DFT results

GeO2(110) [P4_2/mnm] on YF3(010) [Pnma] / r2SCAN+rVV10 with HSE06 band edges / valence offset (film less substrate): 2.74 eV / conduction offset (film less substrate): -3.82 eV